Computed values

Q: What does rev-vdW-DF2 give for PdGeI4 [I4/mcm, No. 140]?
A: The magnetic moment is 0.0 μB/atom.

Task: estimate the HSE06 result for LiBaAs [P63/mmc].
Answer: magnetic moment 0.0 μB/atom